Calculated properties

| Compound | Case | Theory | Remark | Result |
|---|---|---|---|---|
| hydroxylated anatase TiO2(001), with 4.7 terminal OH per nm² | etch step HCl(g) → Cl (on 1 Ti) + H (on 1 O) (HCl splitting its H-Cl bond, starting over Ti and O), 1.28 nm² cell | r²SCAN+rVV10 | - | ZPE(TS) − ZPE(adsorbed state) -0.06 eV; zero-point vibrational energy correction to the TS energy, with separated reactants as the zero of energy -0.02 eV; ZPE correction to E$_{ads}$ before reaction 0.04 eV; ΔZPE of reaction (separated reactants → product) 0.11 eV |
| hydrogen-passivated (2×1) reconstruction of the silicon (001) surface, outside the reaction site | reaction SiH3* + H* → SiH2* + H2(g) (elimination from an adsorbed fragment; the group's H leaves with the other site's H, and its Si atom bonds to that site) at neighbouring atoms of two dimers in one row (Si-SiH3 and Si-H), 2.36 nm² slab cell | r²SCAN+rVV10 | - | zero-point energy difference between transition state and initial state -0.11 eV; zero-point energy correction to the reaction energy to the separated products -0.15 eV |
| clean Ge(001)-2×1 at an in-plane strain of −1.5% | reaction Ge2H6(g) → GeH3* + GeH3* (dissociative adsorption; the two halves go to facing atoms of two dimer rows) at whichever two nearby dimer atoms give the lowest path (bare Ge and bare Ge), 2.48 nm² slab cell | r²SCAN+rVV10 | - | change in activation energy on including ZPE, with the adsorbed state as the initial state 0.01 eV; ZPE correction to the apparent activation barrier, measured from the separated reactants 0.01 eV; ZPE(adsorbed state before reaction) − ZPE(separated reactants) 0.00 eV; ΔZPE of reaction (separated reactants → product) 0.03 eV |
| clean SrO-terminated (001) surface of tetragonal SrTiO$_3$ | etch step *OH + *OH → *O + H2O(g) (H2O forming from OH and a neighbouring OH; once the site has reacted with 2 HF), lateral cell area of 1.21 nm² | r²SCAN+rVV10 | the initial surface may have a lower form | ΔZPE‡ -0.04 eV; zero-point correction to the reaction energy to the separated products -0.12 eV |
| β-Si3N4(0001) with 6.0 OH and 6.0 NH per nm² | etch step (*N)2(*NH)SiF + HCl(g) → (*N)(*NH)SiClF + *NH (HCl breaking the Si-N back bond (to *N)), 1.50 nm² cell | r²SCAN+rVV10 | the surface is metastable, as it has a lower form | ΔE$_{ZPE}$, adsorbed reactant to TS 0.07 eV; change in zero-point energy from the separated reactants to the transition state 0.12 eV; ΔE$_{ZPE}$ of adsorption into the pre-reaction state 0.05 eV; ΔZPE of reaction, from isolated reactants to product 0.13 eV |
| α-quartz SiO$_2$(0001) with a geminal silanol density of 9.7 × 10^14 OH/cm² | etch step (*O)2Si(OH)2 + FNO(g) → (*O)2SiF(OH) + OH(NO)(g) (FNO replacing OH), lateral cell area of 1.44 nm² | r²SCAN+rVV10 | - | ZPE(TS) − ZPE(adsorbed state) 0.04 eV; zero-point vibrational energy correction to the TS energy, with separated reactants as the zero of energy 0.06 eV; ZPE correction to E$_{ads}$ before reaction 0.02 eV; difference in zero-point vibrational energy between the separated products and the separated reactants 0.02 eV |
| Au(111) + 0.9 Br nm⁻² (terrace) | etch step *Au + *Br → AuBr(g) (the Au is an adatom, and takes Br from the terrace), lateral cell area of 1.16 nm² | r²SCAN+rVV10 | another form of the site takes a further ligand with no barrier; the saddle may be that of another motion | ΔZPE‡ 0.00 eV |
| amorphous Ta$_2$O$_5$ with 4.7 OH/nm² | reaction O-HfCl3* + H2O → O-HfCl2(OH)* + HCl (co-reactant's ligand exchange; following O-H* + HfCl4 → O-HfCl3* + HCl; the grafted Hf is bonded to two O and one OH of the surface), 1.27 nm² slab cell | r²SCAN+rVV10 | one patch of a glass that a learned potential made; other bonds change too | change in activation energy on including ZPE, with the adsorbed state as the initial state -0.03 eV; ZPE correction to the apparent activation barrier, measured from the separated reactants 0.08 eV; zero-point vibrational contribution to the energy of reaction, from isolated reactants to isolated products -0.07 eV |